Calculated properties

With r2SCAN+rVV10, we obtain for La4Te3S3 [Pmc21] a shear modulus of elasticity of 30 GPa and a Young's modulus E of 78 GPa. With r2SCAN+U, we obtain for NiIn3V4O16 [P-1] a shear modulus of elasticity of 48 GPa and a Young's modulus E of 121 GPa. Calculations on Ag1 Na2 Sb1 [Cmcm] with r²SCAN yield a shear modulus of elasticity of 16 GPa and a Young's modulus E of 40 GPa. With r2SCAN+U, we obtain for Mn1 O6 Sb2 [P321] a shear modulus of elasticity of 71 GPa and a Young's modulus E of 186 GPa. With r²SCAN, we obtain for stannite Cu₂HgSiTe₄ a shear modulus of elasticity of 24 GPa and a Young's modulus E of 63 GPa. With r2SCAN+rVV10, we obtain for CdZn3Sn4N8 [P-4] a shear modulus of elasticity of 61 GPa and a Young's modulus E of 162 GPa. With r²SCAN, we obtain for N20 Nb12 Ta7 [P6̄m2] a shear modulus of elasticity of 227 GPa and a Young's modulus E of 556 GPa. With r²SCAN, we obtain for Heusler Ru₂TiAl a shear modulus of elasticity of 98 GPa and a Young's modulus E of 257 GPa. With r²SCAN, we obtain for Nb1 Ru6 Ta1 [Fm3̄m] a shear modulus of elasticity of 138 GPa and a Young's modulus E of 359 GPa. With r²SCAN, we obtain for Ba4 Na1 S4 Si1 [I4̄] a shear modulus of elasticity of 20 GPa and a Young's modulus E of 50 GPa. With r²SCAN, we obtain for Ge1 Hf1 O5 Rb2 [Cmcm] a shear modulus of elasticity of 51 GPa and a Young's modulus E of 134 GPa. Calculations on B6 Sb1 [R3̄m] with r²SCAN yield a shear modulus of elasticity of 146 GPa and a Young's modulus E of 340 GPa.